DFT results

Compound	Space group	Functional	Reflectivity (450 nm) [%]	Reflectivity (550 nm) [%]	Reflectivity (633 nm) [%]	Reflectivity (650 nm) [%]
orthorhombic La4SbSe2S	#74	r²SCAN+rVV10	25	22	15	14
tetragonal SrPtSi3	#107	DFT-r2SCAN	44	45	53	55